DFT results

## neptunium nitride [P63/mmc]
GGA-PBEsol results
E − E_rocksalt: 312.7 meV per atom
ν (Hill average): 0.331
polycrystalline P-wave velocity: 4.006 km s⁻¹
transverse sound velocity v_t of the polycrystalline aggregate: 2.015 km s⁻¹
Debye temperature from elastic constants: 279.1 K

## BiTe [F-43m]
rSCAN results
E − E_rocksalt: 282.4 meV per atom

## potassium astatide [F-43m]
PET-MAD-S 1.6 (machine-learned potential) results
E − E_rocksalt: 167.4 meV per atom

## wurtzite zinc selenide [P63mc]
r²SCAN results
E − E_rocksalt: -314.6 meV per atom

## mercuric oxide [P63mc]
HSE06 results
remark: doubtful: it includes the strain energy of another functional's geometry
E − E_rocksalt: -56.33 meV per atom

## niobium carbide [P63/mmc]
LDA results
remark: doubtful: it includes the strain energy of another functional's geometry
E − E_rocksalt: 15.74 meV per atom

## wurtzite lithium chloride
rev-vdW-DF2 results
E − E_rocksalt: 25.41 meV per atom